Calculated properties

Crystal  Space group  System  Functional  Strain energy Es [meV atom⁻¹]  Shear stress τ [GPa]
ZnTe  F-43m  +6.75% shear strain between [001] and [110]  LDA  13.47  2.352